When ZrSiO4 in Cmmm is calculated with r2SCAN (remark: doubtful: it includes the strain energy of another functional's geometry), the E_form is -3.12 eV/atom. As measured, ZrSiO4 (tetragonal, I41/amd) has a formation enthalpy of -486.4 kcal/mol, or -3.515 eV/atom (298 K).

We ran PET-MAD-S 1.6 (machine-learned potential) on orthorhombic InAuS in Cmme and found that its E_form is -0.09 eV/atom.

When orthorhombic NaNiVO₄ in Cmcm is calculated with PBE, the E_form is -1.94 eV/atom.

When monoclinic As₂S₃ in C2/m is calculated with PBE+D3(BJ), the E_form is -0.20 eV/atom. As measured, As2S3 (orpiment, P21/c) has a formation enthalpy of -96.2 kJ/mol (298.15 K).